Calculated properties

At the HSE06 level, HfNF (P21/c, no. 14) shows a computed min. direct gap of 4.15 eV. According to effective-mass theory with HSE06 parameters and dopant level, in ionisation statistics, gallium-doped silicon (1×10¹⁷ cm⁻³) strained by +0.3% has a freezeout temperature of 169 K.